SCAN gives orthorhombic W4GeSi7 in Pmm2 a calculated band gap Eg of 0.00 eV. HSE06 gives rhombohedral Sr2AuP in R-3m a calculated band gap Eg of 0.84 eV.